formula	symmetry	method	result
monoclinic copper nickel selenide (CuNiSe₄)	P2₁/c, monoclinic	DFT (r2SCAN)	energy of formation -0.2 eV/atom
trigonal cesium rubidium thallium hydride (Cs₃RbTl₂H₆)	P3̄m1, trigonal	r²SCAN+rVV10	field gradient Vzz (H) 0.39 ×10²¹ V/m²; field gradient's asymmetry (H) 0.07; quadrupole coupling size (H) 0.027 MHz; highest NQR line (H) 0.021 MHz
orthorhombic platinum gallium chromium oxide (Pt₂GaCrO₈)	Cmmm, orthorhombic	DFT (r2SCAN)	electrons per atom (filled shells, Cr 3d) 4.0; band centre from the Fermi level (filled shells, Cr 3d) -3.31 eV; electrons per atom (filled shells, O 2p) 4.8; band centre from the Fermi level (filled shells, O 2p) -4.09 eV
hexagonal intermetallic CaPdPb	P6̄2m, hexagonal	DFT (r2SCAN)	absorption of a small sphere in water (400 to 700 nm) 21 μm²/μm³; absorption of a small sphere in water (700 to 1350 nm) 5.7 μm²/μm³
CaNi12P6	R-3m	DFT (r2SCAN)	interband ε2 (0.5 eV) 58; interband ε2 (0.75 eV) 45; interband ε2 (1 eV) 41; interband ε2 (1.25 eV) 31; interband ε2 (1.5 eV) 21; interband ε2 (2 eV) 13
orthorhombic As2 O1 Se1 Sr5	Cmc2₁, orthorhombic	r²SCAN+rVV10	mean electron mass 0.30 m_e
trigonal strontium lanthanum telluride (SrLa₂Te₃)	P3̄m1, trigonal	r²SCAN+rVV10	mean Bader basin volume (Sr) 20.3 Å³; mean Bader basin volume (La) 25.0 Å³; mean Bader basin volume (Te) 46.0 Å³
cubic thallium mercury plutonium oxide (Tl₄HgPu₃O₁₂)	Im3̄m, cubic	DFT (r2SCAN)	volume 16 Å³/atom